Computed values

Q: What does r2SCAN meta-GGA give for ScSeCl (space group Pmmn, orthorhombic) (temperature: 600, doping: 21)?
A: The electron conductivity effective mass at n = 10²¹ cm⁻³ and 600 K is 1.54 m_e, the N_v*K* at 600 K for an electron density of 10²¹ cm⁻³ is 3.0, the best-axis power factor S²σ at optimal electron doping at 600 K for a relaxation time of 10 fs is 75.7 μW/(cm K²), the hole conductivity effective mass at p = 10²¹ cm⁻³ and 600 K is 0.90 m_e, the N_v*K* at 600 K for a hole density of 10²¹ cm⁻³ is 0.4 and the (S²σ)_max for hole doping along the highest-PF axis (CRTA, τ = 10 fs, T = 600 K) is 31.1 μW/(cm K²).

Task: estimate the r2SCAN meta-GGA result for BaMg2P2 (space group P-3m1) (temperature: 600, doping: 21).
Answer: electron conductivity effective mass at n = 10²¹ cm⁻³ and 600 K 0.54 m_e, N_v*K* at 600 K for an electron density of 10²¹ cm⁻³ 4.1, best-axis power factor S²σ at optimal electron doping at 600 K for a relaxation time of 10 fs 56.9 μW/(cm K²), hole conductivity effective mass at p = 10²¹ cm⁻³ and 600 K 0.88 m_e, N_v*K* at 600 K for a hole density of 10²¹ cm⁻³ 4.4 and (S²σ)_max for hole doping along the highest-PF axis (CRTA, τ = 10 fs, T = 600 K) 51.2 μW/(cm K²)

Task: estimate the r2SCAN meta-GGA result for LaAlH6 (space group R-3m, rhombohedral) (temperature: 600, doping: 21).
Answer: electron conductivity effective mass at n = 10²¹ cm⁻³ and 600 K 0.64 m_e, N_v*K* at 600 K for an electron density of 10²¹ cm⁻³ 7.4, best-axis power factor S²σ at optimal electron doping at 600 K for a relaxation time of 10 fs 78.5 μW/(cm K²), hole conductivity effective mass at p = 10²¹ cm⁻³ and 600 K 1.04 m_e, N_v*K* at 600 K for a hole density of 10²¹ cm⁻³ 3.7 and (S²σ)_max for hole doping along the highest-PF axis (CRTA, τ = 10 fs, T = 600 K) 49.3 μW/(cm K²)

Task: estimate the r2SCAN meta-GGA result for ThMgH6 (space group R-3m) (temperature: 600, doping: 21).
Answer: electron conductivity effective mass at n = 10²¹ cm⁻³ and 600 K 0.76 m_e, N_v*K* at 600 K for an electron density of 10²¹ cm⁻³ 5.7, best-axis power factor S²σ at optimal electron doping at 600 K for a relaxation time of 10 fs 60.5 μW/(cm K²), hole conductivity effective mass at p = 10²¹ cm⁻³ and 600 K 1.42 m_e, N_v*K* at 600 K for a hole density of 10²¹ cm⁻³ 7.2 and (S²σ)_max for hole doping along the highest-PF axis (CRTA, τ = 10 fs, T = 600 K) 90.7 μW/(cm K²)

Task: estimate the r2SCAN meta-GGA result for PdBr2 (palladium(II) bromide) (space group Pnnm, orthorhombic) (temperature: 600, doping: 21).
Answer: electron conductivity effective mass at n = 10²¹ cm⁻³ and 600 K 1.47 m_e, N_v*K* at 600 K for an electron density of 10²¹ cm⁻³ 6.2, best-axis power factor S²σ at optimal electron doping at 600 K for a relaxation time of 10 fs 189.7 μW/(cm K²), hole conductivity effective mass at p = 10²¹ cm⁻³ and 600 K 1.60 m_e, N_v*K* at 600 K for a hole density of 10²¹ cm⁻³ 0.9 and (S²σ)_max for hole doping along the highest-PF axis (CRTA, τ = 10 fs, T = 600 K) 20.3 μW/(cm K²)

Task: estimate the r2SCAN meta-GGA result for KNbCl6 (potassium hexachloroniobate(V)) (space group I-4, tetragonal) (temperature: 600, doping: 21).
Answer: electron conductivity effective mass at n = 10²¹ cm⁻³ and 600 K 4.29 m_e, N_v*K* at 600 K for an electron density of 10²¹ cm⁻³ 1.1, best-axis power factor S²σ at optimal electron doping at 600 K for a relaxation time of 10 fs 29.8 μW/(cm K²), hole conductivity effective mass at p = 10²¹ cm⁻³ and 600 K 5.68 m_e, N_v*K* at 600 K for a hole density of 10²¹ cm⁻³ 0.9 and (S²σ)_max for hole doping along the highest-PF axis (CRTA, τ = 10 fs, T = 600 K) 30.1 μW/(cm K²)

Task: estimate the r2SCAN meta-GGA result for MgO2 (space group Pnnm) (temperature: 600, doping: 21).
Answer: electron conductivity effective mass at n = 10²¹ cm⁻³ and 600 K 1.23 m_e, N_v*K* at 600 K for an electron density of 10²¹ cm⁻³ 2.0, n-type power factor anisotropy at 600 K (best-axis peak over worst-axis value at the same doping) 1.9, N_v*K* at 600 K for a hole density of 10²¹ cm⁻³ 3.7 and best-to-worst-axis S²σ ratio at 600 K, at the hole concentration that maximizes the best-axis S²σ 12.7

Task: estimate the r2SCAN meta-GGA result for TiSe3 (titanium triselenide) (space group Pmmn, orthorhombic) (temperature: 600, doping: 21).
Answer: electron conductivity effective mass at n = 10²¹ cm⁻³ and 600 K 0.71 m_e, N_v*K* at 600 K for an electron density of 10²¹ cm⁻³ 8.1, best-axis power factor S²σ at optimal electron doping at 600 K for a relaxation time of 10 fs 215.9 μW/(cm K²), hole conductivity effective mass at p = 10²¹ cm⁻³ and 600 K 0.98 m_e, N_v*K* at 600 K for a hole density of 10²¹ cm⁻³ 1.6 and (S²σ)_max for hole doping along the highest-PF axis (CRTA, τ = 10 fs, T = 600 K) 48.5 μW/(cm K²)